Calculated properties

According to harmonic transition-state theory on rev-vdW-DF2, N2H4* → NH2NH* + H* on acac-precovered Ru(0001) (2.5 acac/nm²) (1.59 nm² cell, acac: acetylacetonate) (remark: this method missed its lab check on clean surfaces' barriers; the barrier may be too high, as the path starts above the reactants' lowest state) has a log10 of the forward rate constant in s⁻¹ (200 °C) of 3.4, a log10 of the forward rate constant in s⁻¹ (300 °C) of 5.3, a log10 of the forward rate constant in s⁻¹ (400 °C) of 6.6 and a log10 of the backward rate constant in s⁻¹ (300 °C, per site at unit coverages) of 6.8.
At the harmonic transition-state theory on RPBE//rev-vdW-DF2 level, the reaction Ti(NH2)I4* → Ti(NH)I4* + H* on N/Ti-terminated TiN(100) shows a log10 of the forward rate constant in s⁻¹ (200 °C) of 0.6, a log10 of the forward rate constant in s⁻¹ (300 °C) of 2.7, a log10 of the forward rate constant in s⁻¹ (400 °C) of 4.3 and a log10 of the backward rate constant in s⁻¹ (300 °C, per site at unit coverages) of 6.9.
At the harmonic transition-state theory on RPBE//rev-vdW-DF2 level, the reaction CH3CH2I* → CH3CHI* + H* on Ir(111) (remark: a reactant or product has no intact minimum) shows a log10 of the forward rate constant in s⁻¹ (200 °C) of 2.8, a log10 of the forward rate constant in s⁻¹ (300 °C) of 4.4, a log10 of the forward rate constant in s⁻¹ (400 °C) of 5.6 and a log10 of the reaction probability per collision from the gas (300 °C) of -10.9.
At the harmonic transition-state theory on RPBE//rev-vdW-DF2 level, the reaction CHCHCHCHCHO* + O* → CHCHCCHCHO* + OH* on Cu(111) shows a log10 of the forward rate constant in s⁻¹ (200 °C, per site at unit coverages) of 5.8, a log10 of the forward rate constant in s⁻¹ (300 °C, per site at unit coverages) of 7.0, a log10 of the forward rate constant in s⁻¹ (400 °C, per site at unit coverages) of 8.0 and a log10 of the backward rate constant in s⁻¹ (300 °C, per site at unit coverages) of 5.7.
According to harmonic transition-state theory on rev-vdW-DF2, the reaction NbCl2* → NbCl* + Cl* on Si-terminated NbSi2(10-12) (remark: this method missed its lab check on barriers; the surface itself rearranges; the saddle has no imaginary mode on a rigid slab) has a log10 of the forward rate constant in s⁻¹ (200 °C) of 9.9, a log10 of the forward rate constant in s⁻¹ (300 °C) of 10.5 and a log10 of the forward rate constant in s⁻¹ (400 °C) of 11.0.
At the harmonic transition-state theory on RPBE//rev-vdW-DF2 level, *Mo(NH3)Cl2 → *MoCl2 + *NH3 on β-Mo2N(001) (Mo/N-terminated) shows a log10 of the forward rate constant in s⁻¹ (200 °C) of 5.1, a log10 of the forward rate constant in s⁻¹ (300 °C) of 6.6 and a log10 of the forward rate constant in s⁻¹ (400 °C) of 7.7.
At the harmonic transition-state theory on rev-vdW-DF2 level, HCO* → CO* + H* on Rh(111) (remark: this method missed its lab check on barriers) shows a log10 of the forward rate constant in s⁻¹ (200 °C) of 10.3, a log10 of the forward rate constant in s⁻¹ (300 °C) of 10.8, a log10 of the forward rate constant in s⁻¹ (400 °C) of 11.2 and a log10 of the backward rate constant in s⁻¹ (300 °C, per site at unit coverages) of 0.1.
According to harmonic transition-state theory on rev-vdW-DF2, CH2CH* dissociation into CH2* and CH* on the Al-terminated θ-CuAl2(001) surface (remark: this method missed its lab check on barriers) has a log10 of the forward rate constant in s⁻¹ (200 °C) of -2.9, a log10 of the forward rate constant in s⁻¹ (300 °C) of -0.1, a log10 of the forward rate constant in s⁻¹ (400 °C) of 2.0 and a log10 of the backward rate constant in s⁻¹ (300 °C, per site at unit coverages) of -3.8.
At the harmonic transition-state theory on RPBE//rev-vdW-DF2 level, cleavage of hydrogen from surface-bound CH2NH2, with CHNH2 and H both staying adsorbed, on tetragonal MoSi2(112) terminated by silicon shows a log10 of the forward rate constant in s⁻¹ (200 °C) of -3.8, a log10 of the forward rate constant in s⁻¹ (300 °C) of -0.9 and a log10 of the forward rate constant in s⁻¹ (400 °C) of 1.1.
According to harmonic transition-state theory on rev-vdW-DF2, the reaction Rh(CH3)(CO)2* + H* → Rh(CO)2* + CH4* on the Al/Rh-terminated RhAl(110) surface (remark: this method missed its lab check on barriers) has a log10 of the forward rate constant in s⁻¹ (200 °C, per site at unit coverages) of 4.5, a log10 of the forward rate constant in s⁻¹ (300 °C, per site at unit coverages) of 6.0, a log10 of the forward rate constant in s⁻¹ (400 °C, per site at unit coverages) of 7.1 and a log10 of the backward rate constant in s⁻¹ (300 °C, per site at unit coverages) of -0.4.
According to harmonic transition-state theory on RPBE//rev-vdW-DF2, the elementary step Ni(acac)2* → Ni(CH3C(O)CHC(CH2)O)(acac)* + H* over Ni(111) (acac: acetylacetonate) (remark: the reactant is unbound in this method, so this means little) has a log10 of the forward rate constant in s⁻¹ (200 °C) of 10.5, a log10 of the forward rate constant in s⁻¹ (300 °C) of 11.1 and a log10 of the forward rate constant in s⁻¹ (400 °C) of 11.5.
According to harmonic transition-state theory on optB88-vdW//rev-vdW-DF2, the reaction SiClI3* → SiI3* + Cl* on Si-terminated NiSi2(111) (remark: the same calculation in rev-vdW-DF2 missed its lab check on barriers; a lower path, on which other bonds change too, may exist) has a log10 of the forward rate constant in s⁻¹ (200 °C) of 6.0, a log10 of the forward rate constant in s⁻¹ (300 °C) of 7.3, a log10 of the forward rate constant in s⁻¹ (400 °C) of 8.2, a log10 of the backward rate constant in s⁻¹ (300 °C, per site at unit coverages) of -3.9 and a log10 of the reaction probability per collision from the gas (300 °C) of -3.1.
At the harmonic transition-state theory on r2SCAN+rVV10//rev-vdW-DF2 level, CH3CO* → CH2CO* + H* on Mo(110) (remark: the same calculation in rev-vdW-DF2 missed its lab check on barriers) shows a log10 of the forward rate constant in s⁻¹ (200 °C) of 9.0, a log10 of the forward rate constant in s⁻¹ (300 °C) of 9.6, a log10 of the forward rate constant in s⁻¹ (400 °C) of 10.0 and a log10 of the backward rate constant in s⁻¹ (300 °C, per site at unit coverages) of 6.8.
According to harmonic transition-state theory on r2SCAN+rVV10//rev-vdW-DF2, the reaction AlH3(N(CH3)3)* → AlH3* + N(CH3)3* on Al/Co-terminated CoAl(110) (remark: the same calculation in rev-vdW-DF2 missed its lab check on barriers; it probably has a faster way to split; the slab's lower magnetic state isn't used) has a log10 of the forward rate constant in s⁻¹ (200 °C) of 5.3, a log10 of the forward rate constant in s⁻¹ (300 °C) of 6.8, a log10 of the forward rate constant in s⁻¹ (400 °C) of 7.9, a log10 of the backward rate constant in s⁻¹ (300 °C, per site at unit coverages) of 9.2 and a log10 of the reaction probability per collision from the gas (300 °C) of 0.0.
According to harmonic transition-state theory on rev-vdW-DF2, the reaction CH3CH2CH2CH* → CH3CH2CH2C* + H* on Si-terminated Mo3Si(110) (remark: this method missed its lab check on barriers) has a log10 of the forward rate constant in s⁻¹ (200 °C) of 10.4, a log10 of the forward rate constant in s⁻¹ (300 °C) of 10.9, a log10 of the forward rate constant in s⁻¹ (400 °C) of 11.2 and a log10 of the backward rate constant in s⁻¹ (300 °C, per site at unit coverages) of 11.5.
At the harmonic transition-state theory on rev-vdW-DF2 level, the reaction Ni(Cp)* + H* → Ni* + CpH* on Al/Ni-terminated NiAl(110) (remark: this method missed its lab check on barriers; the saddle is only one stage's, and another may be higher; DFT didn't follow the whole path) shows a log10 of the forward rate constant in s⁻¹ (200 °C, per site at unit coverages) of -15.5, a log10 of the forward rate constant in s⁻¹ (300 °C, per site at unit coverages) of -10.7, a log10 of the forward rate constant in s⁻¹ (400 °C, per site at unit coverages) of -7.3 and a log10 of the backward rate constant in s⁻¹ (300 °C, per site at unit coverages) of 5.3.
At the harmonic transition-state theory on optB88-vdW//rev-vdW-DF2 level, the decomposition AlH3Cl* → AlH2Cl* + H* over Al-terminated γ-TiAl(110) (remark: the same calculation in rev-vdW-DF2 missed its lab check on barriers; a bond is so stretched that an adsorbate may be little more than its pieces) shows a log10 of the forward rate constant in s⁻¹ (200 °C) of 11.7, a log10 of the forward rate constant in s⁻¹ (300 °C) of 11.9, a log10 of the forward rate constant in s⁻¹ (400 °C) of 12.1 and a log10 of the backward rate constant in s⁻¹ (300 °C, per site at unit coverages) of 9.9.
According to harmonic transition-state theory on rev-vdW-DF2, NH2* → NH* + H* on Pt(111) (remark: this method missed its lab check on barriers) has a log10 of the forward rate constant in s⁻¹ (200 °C) of 2.6, a log10 of the forward rate constant in s⁻¹ (300 °C) of 4.5, a log10 of the forward rate constant in s⁻¹ (400 °C) of 5.8 and a log10 of the backward rate constant in s⁻¹ (300 °C, per site at unit coverages) of 2.2.
At the harmonic transition-state theory on rev-vdW-DF2 level, HCN* → CH* + N* on W(110) (remark: this method missed its lab check on barriers) shows a log10 of the forward rate constant in s⁻¹ (200 °C) of 3.3, a log10 of the forward rate constant in s⁻¹ (300 °C) of 5.0, a log10 of the forward rate constant in s⁻¹ (400 °C) of 6.3, a log10 of the backward rate constant in s⁻¹ (300 °C, per site at unit coverages) of -2.7 and a log10 of the reaction probability per collision from the gas (300 °C) of 0.0.
According to harmonic transition-state theory on RPBE//rev-vdW-DF2, the surface reaction Ta(NH2)F5(a) → Ta(NH)F5(a) + H(a) on the N termination of ε-TaN(10-11) (remark: a bond is so stretched that an adsorbate may be little more than its pieces; the barrier may be far too high, as the path may not begin at the reactant's lowest pose; further bonds break past the saddle) has a log10 of the forward rate constant in s⁻¹ (200 °C) of 0.8, a log10 of the forward rate constant in s⁻¹ (300 °C) of 3.1 and a log10 of the forward rate constant in s⁻¹ (400 °C) of 4.8.
At the harmonic transition-state theory on rev-vdW-DF2 level, the reaction chain-C6* → CCCCC* + C* on Al-terminated Al3Ta(110) (chain-C6: a chain of bare carbon atoms) (remark: this method missed its lab check on barriers) shows a log10 of the forward rate constant in s⁻¹ (200 °C) of -1.5, a log10 of the forward rate constant in s⁻¹ (300 °C) of 0.9, a log10 of the forward rate constant in s⁻¹ (400 °C) of 2.6 and a log10 of the backward rate constant in s⁻¹ (300 °C, per site at unit coverages) of 8.0.
At the harmonic transition-state theory on optB88-vdW//rev-vdW-DF2 level, the reaction SiH4* → SiH3* + H* on Si-terminated C54-TiSi2(111) precovered with 8.8 Si per nm² (1.36 nm² cell) (remark: the same calculation in rev-vdW-DF2 missed its lab check on clean surfaces' barriers) shows a log10 of the forward rate constant in s⁻¹ (200 °C) of 1.4, a log10 of the forward rate constant in s⁻¹ (300 °C) of 3.2, a log10 of the forward rate constant in s⁻¹ (400 °C) of 4.4, a log10 of the backward rate constant in s⁻¹ (300 °C, per site at unit coverages) of 0.1 and a log10 of the reaction probability per collision from the gas (300 °C) of -8.3.
According to harmonic transition-state theory on RPBE//rev-vdW-DF2, Al(CH3CH(CH2)CH3)* + H* → Al* + CH3CH(CH3)CH3* on Al/Sc-terminated Al3Sc(111) has a log10 of the forward rate constant in s⁻¹ (200 °C, per site at unit coverages) of -8.6, a log10 of the forward rate constant in s⁻¹ (300 °C, per site at unit coverages) of -4.8, a log10 of the forward rate constant in s⁻¹ (400 °C, per site at unit coverages) of -2.1 and a log10 of the backward rate constant in s⁻¹ (300 °C, per site at unit coverages) of -4.4.
According to harmonic transition-state theory on RPBE//rev-vdW-DF2, the reaction AlCpI2* → AlCpI* + I* on Al-terminated Al3Ti(110) (remark: no saddle was found on the path) has a log10 of the forward rate constant in s⁻¹ (200 °C) of 13.0, a log10 of the forward rate constant in s⁻¹ (300 °C) of 13.1, a log10 of the forward rate constant in s⁻¹ (400 °C) of 13.1, a log10 of the backward rate constant in s⁻¹ (300 °C, per site at unit coverages) of 11.8 and a log10 of the reaction probability per collision from the gas (300 °C) of 0.0.
According to harmonic transition-state theory on rev-vdW-DF2, the reaction SiI3OCH3* → SiI2OCH3* + I* on Si-terminated TaSi2(10-12) (remark: this method missed its lab check on barriers) has a log10 of the forward rate constant in s⁻¹ (200 °C) of 10.5, a log10 of the forward rate constant in s⁻¹ (300 °C) of 10.9, a log10 of the forward rate constant in s⁻¹ (400 °C) of 11.2 and a log10 of the reaction probability per collision from the gas (300 °C) of -1.6.
According to harmonic transition-state theory on optB88-vdW//rev-vdW-DF2, cleavage of oxygen from surface-bound HCHO, with CH2 and O both staying adsorbed, on tetragonal WSi2(112) terminated by silicon (remark: the same calculation in rev-vdW-DF2 missed its lab check on barriers; the surface itself rearranges) has a log10 of the forward rate constant in s⁻¹ (200 °C) of 5.5, a log10 of the forward rate constant in s⁻¹ (300 °C) of 6.9, a log10 of the forward rate constant in s⁻¹ (400 °C) of 7.8, a log10 of the backward rate constant in s⁻¹ (300 °C, per site at unit coverages) of -1.3 and a log10 of the reaction probability per collision from the gas (300 °C) of 0.0.
At the harmonic transition-state theory on rev-vdW-DF2 level, the decomposition of chemisorbed or physisorbed Hf(NH2)Cl to surface-bound Hf(NH2) and Cl on Hf/N-terminated HfN(100) (remark: this method missed its lab check on barriers; the program warned about an electronic state) shows a log10 of the forward rate constant in s⁻¹ (200 °C) of 0.5, a log10 of the forward rate constant in s⁻¹ (300 °C) of 2.6, a log10 of the forward rate constant in s⁻¹ (400 °C) of 4.1 and a log10 of the backward rate constant in s⁻¹ (300 °C, per site at unit coverages) of 11.2.
At the harmonic transition-state theory on RPBE//rev-vdW-DF2 level, the reaction CH3OH* → CH3O* + H* on Al/Ir-terminated IrAl(110) shows a log10 of the forward rate constant in s⁻¹ (200 °C) of 8.9, a log10 of the forward rate constant in s⁻¹ (300 °C) of 9.5, a log10 of the forward rate constant in s⁻¹ (400 °C) of 10.0, a log10 of the backward rate constant in s⁻¹ (300 °C, per site at unit coverages) of 5.2 and a log10 of the reaction probability per collision from the gas (300 °C) of -4.9.